Computed values

Q: What does RPBE//rev-vdW-DF2 give for the reaction chd* → cyclo[CH2CHCHCHCHCH]* + H* on Ru(0001) precovered with 2.9 tmm per nm² (1.02 nm² cell, chd: 1,3-cyclohexadiene, tmm: trimethylenemethane) (remark: it binds differently on the clean surface)?
A: The TS energy shift, covered minus clean surface, gas-referenced is 4.17 eV.